* AuIrO2 (#194): HSE12s calculated band gap E_g 2.30 eV